First-principles data

ωB97M-V/C-PCM//B3LYP-D4 run on neutral aqueous hydrolysis of Si(GeH3)2F–GeH3 (a cluster mimicking SiGe) at the Si–Ge bond, associative route in pure H₂O, 3 explicit waters in addition to the reactants (remark: this method missed its lab check) finished: ΔG(separated reactants → reactant complex) at 25 °C = 22.2 kJ mol⁻¹, free energy of activation from the separated reactants to the first transition state at 25 °C (Si–O bond formation with 2 hydrogen transfers) = 76.8 kJ mol⁻¹, free energy of intermediate 1 (adduct) at 25 °C with respect to the separated reactants = 77.0 kJ mol⁻¹, Gibbs energy of the Si–Ge cleavage transition state (TS2) at 25 °C measured from the reactants at infinite separation = 94.2 kJ mol⁻¹, Gibbs free energy of the second intermediate (bond cleaved, new group on the central atom) relative to the separated reactants at 25 °C = 78.3 kJ mol⁻¹, G_rel of the 3rd TS (2 H transfers, T = 25 °C, separated reactants as reference) = 77.4 kJ mol⁻¹
ωB97M-V/SMD//B3LYP-D4 run on cleavage of the Si–N bond of the silicon nitride cluster model Si(NHSiH3)(NH2)2-NHSiH3 by HF in aqueous solution, 3 additional explicit water molecules, 1 M etchant, associative mechanism (remark: this method missed its lab check) finished: ΔG(separated reactants → reactant complex) at 25 °C = 3.6 kJ mol⁻¹, activation free energy from the separated reactants to the first transition state (Si–F bond formation) at 25 °C = 12.7 kJ mol⁻¹, free energy of intermediate 1 (adduct) at 25 °C with respect to the separated reactants = -46.7 kJ mol⁻¹, relative Gibbs energy of the adduct INT2 (25 °C, separated reactants as zero) = 21.4 kJ mol⁻¹, Gibbs energy of the third reaction intermediate (adduct) minus the summed Gibbs energies of the individual reactants at 25 °C = -5.7 kJ mol⁻¹, free energy of the product complex with respect to the isolated reactants at 25 °C = -73.4 kJ mol⁻¹